crystal; space group; method; result
orthorhombic Ba2Bi5Pd3; Ibam; r2SCAN+rVV10; "electron occupation of the 6p subshell per bismuth atom 3.5; mean energy of the filled bismuth 6p states measured from the Fermi level -2.97 eV"
orthorhombic AgO5PTi; Pna21; r²SCAN; "electron occupation of the 4d subshell per silver atom 9.9; occupied Ag 4d band centre relative to the VBM -1.14 eV; electron occupation of the 3d subshell per titanium atom 1.9; occupied Ti 3d band centre relative to the VBM -3.91 eV; electron occupation of the 3p subshell per phosphorus atom 1.0; occupied P 3p band centre relative to the VBM -5.89 eV"